Computed values

At the HSE06 level, a (100) film of YMnSiN (about 7 Å thick (on the ordered crystal's own axes), with Ni for the outermost Mn) shows a net magnetic moment μ of 0.38 μB/atom.
At the r²SCAN+D3(BJ) level, Rh4Pd (Immm) shows a formation enthalpy of 0.05 eV per atom.
At the HSE06 level, Cd4ZnS3Se2 (Cm, no. 8) shows a formation enthalpy of -0.79 eV per atom.
At the r²SCAN+D3(BJ) level, NaCl-type KH shows an aggregate compressional wave velocity V_P of 4.520 km/s, a polycrystalline shear wave velocity of 2.772 km/s and a Debye temperature derived from elastic moduli of 326.1 K.
At the MACE-MPA-0 (machine-learned potential) level, an In(Sn) center in CaCuSn (Pnma, no. 62) (1 in 8) shows a substitution energy of 0.52 eV.
At the PET-MAD-S 1.6 (machine-learned potential) level, an Al(Zr)^0 center in Zr2NiAl8 (P4/mmm, no. 123) (33-atom cell, from the pure elements) shows an energy of formation of 2.35 eV.
According to HSE06, the (001) surface plane of Ca4PdIn (C2/c, no. 15) (8.4 Å film) has a density of states within about 0.2 eV of the Fermi energy of 0.510 states/eV per atom.
At the rVV10 level, an In(Sn) center (site 2 of 2) in Hf3Sn2S5Se5 (P3m1, no. 156) (1 in 6) shows a calculated HOMO-LUMO gap of 0.000 eV.
At the LDA level, the (110) surface plane of Nb2CrMn (Fm-3m, no. 225) (8.6 Å film) (remark: doubtful: it includes the strain energy of another functional's geometry) shows a γ_surf of 3.18 J m⁻².
At the HSE06 level, a Mg(Ti) center (13-fold site) in Ti3FeIr2 (P4/mmm, no. 123) (16.7% Mg) shows a density of states within about 0.4 eV of the Fermi energy of 0.440 states/eV per atom.
According to LDA, a Sb(As)^0 center (site 1 of 2) in Al5PAs2Sb2 (R3m, no. 160) (70-atom cell) has a calculated widest band gap in the vicinity of the Fermi level of 0.587 eV and a calculated HOMO-LUMO gap of 0.587 eV.
At the HISS level, RuCo2Ni2RhAl6 (Pmm2) (remark: doubtful) shows a mixing energy relative to RuCo2Ni3Al6 and RuCo2Rh3Al6 in the Pmm2 structure of -18.12 meV per atom.